vanadium trichloride (VCl3) (No. 148), (0001)-plane biaxial strain: +1.5%; rVV10 (remark: not the ground state); magnetic moment: 0.00 μ_B/atom
HfSnSi2O8 (No. 47); GGA-PBE; directionally averaged hole effective mass (harmonic mean): 1.978 mₑ; GH: 108.8 GPa; E_Hill: 279.0 GPa
MnFeB2 (P21/m), +1% biaxial strain in the (001) plane, other dimensions held; GGA-PBEsol; average nearest-neighbour interatomic distance: 1.973 Å; smallest first-neighbour distance of boron: 1.806 Å; largest B–ligand distance in the first coordination shell: 1.808 Å
Al2FeMn (No. 123), uniaxial strain ∥ [100]: -1.5%; GGA-PBEsol; density of states N(E) averaged over approximately EF ± 0.2 eV: 0.806 states/eV per atom; ⟨vF⟩: 2.633 10⁵ m/s; spin polarization P close to the Fermi level: -59.95 %; largest single-site spin moment (m_max): 2.081 μB; energy relative to the unstrained structure: 1.681 meV atom⁻¹; σ (uniaxial, tension positive): -2.719 GPa
Bi3SbS3Te3, sheet, +2% biaxial strain in its plane; HSE06@PBE (remark: doubtful); ionization potential: 6.11 eV
Ga2In2As3Sb (No. 8), (001)-plane biaxial strain: -3%; GGA-PBEsol; atomic volume: 25.9 Å³ per atom
indium(II) telluride (InTe) (No. 194); DFT-LDA; min. optical phonon freq. at Γ (imag. as negative): 19.26 cm-1
Mg4SSeTe2 (No. 160); GGA-PBE; atomic volume: 29.4 Å³ per atom
HfO2 (Pca21), +3% shear strain between [100] and [010]; PET-MAD-S 1.6 (machine-learned potential); energy relative to the unstrained structure: 4.142 meV atom⁻¹; shear stress: 3.975 GPa
ZrHfSi2O8 (No. 6); GGA-PBEsol; atomic volume: 16.9 Å³ per atom
CSi2N4 (No. 11); MACE-MPA-0 (machine-learned potential) (remark: without LO-TO splitting); highest phonon wavenumber at q = 0 (without LO–TO splitting): 946 cm-1
WPtO4 (No. 13); PET-OMat-S (machine-learned potential); atomic volume: 12.4 Å³ per atom
Rh4CuZnO8 (No. 216); GGA-PBE; atomic volume: 11.4 Å³ per atom
Nb2HfN3 (No. 10), 15 GPa; rev-vdW-DF2; density of states N(E) averaged over approximately EF ± 0.4 eV: 0.386 states/eV per atom
Ga3AlSb4 (P-4m2); PBEsol+D3; formation energy: -0.11 eV atom⁻¹
Cu2Ba2CS (No. 187); PET-MAD-S 1.6 (machine-learned potential) (remark: without LO-TO splitting); highest phonon wavenumber at q = 0 (without LO–TO splitting): 301 cm-1
Cu2Ag2SeTe (No. 99); PET-OMAD-S (machine-learned potential); atomic volume: 18.1 Å³ per atom
PbSn4S5 (I4/mmm); WC; atomic volume: 24.6 Å³ per atom
Sn3P2S3 (No. 189); GGA-PBEsol; ρ: 5.126 g/cm3; average nearest-neighbour interatomic distance: 2.609 Å; lattice constant a: 7.415 Å; cell length c: 3.499 Å; mean distance d_avg of the 7 nearest atoms from the Sn site: 2.749 Å
LuYCl6 (No. 5), uniaxial strain ∥ [100]: +1%; PBE+D3(BJ); largest Cl–ligand distance in the first coordination shell: 2.650 Å; average transverse strain: -0.315 %
Mo2W2S5Se3, nanosheet, +2.4% in-plane uniaxial strain perpendicular to the shortest lattice vector; optB88-vdW; electron effective mass m*: 0.43 mₑ
Hg4Ga4SSe7 (P3m1); PBE+D3(BJ); density of states N(E) averaged over approximately EF ± 0.4 eV: 0.457 states/eV per atom
ordered AlSe0.5S0.5 (No. 187); revPBE+D3(BJ); atomic volume: 22.2 Å³ per atom
NiAg (R-3m); DFT-LDA; atomic volume: 13.2 Å³ per atom